DFT results

crystal & system & theory & result \\
\hline
cubic BaFeO$_{3}$ & +1.2% uniaxial strain along [001] & HSE06 & density of states within about 0.2 eV of the Fermi level 0.075 states/eV per atom; spin polarisation near the Fermi level 99.98 %; largest spin moment on one atom 3.754 μB \\
L12 AlCo$_{3}$ & - & LDA & density of states within about 0.2 eV of the Fermi level 1.785 states/eV per atom; mean Fermi velocity 1.564 10⁵ m/s; spin polarisation near the Fermi level -55.64 %; largest spin moment on one atom 1.154 μB; magnetocrystalline anisotropy (positive for an easy axis) 0.000 meV/atom; magnetocrystalline anisotropy per volume (positive for an easy axis) 0.000 MJ/m³ \\